1. SeOF2 (Pca2_1, orthorhombic): CCSD(T) on pairs of molecules (with Hartree-Fock, MP2 and D4 for the rest) E_latt from CCSD(T) 67.4 kJ mol⁻¹
2. C3H6ON2 (I4_1/a, tetragonal): CCSD(T) on pairs of molecules (with Hartree-Fock, MP2 and D4 for the rest) E_latt from CCSD(T) 103.7 kJ mol⁻¹